Simulation summary

| formula | method | remark | Sc-C distance in the transition state (breaking bond) [Å] | magnitude of the transition state's imaginary frequency (rigid slab) [cm-1] | net Bader charge on the adsorbate in the transition state [e] | zero-point correction to the forward barrier [eV] |
|---|---|---|---|---|---|---|
| reaction Sc(MeCp)* → Sc* + (MeCp)* on Al/Sc-terminated Al3Sc(111) | rev-vdW-DF2 | a much lower path may exist; DFT didn't follow the whole path | 4.15 | 53 | 0.10 | -0.02 |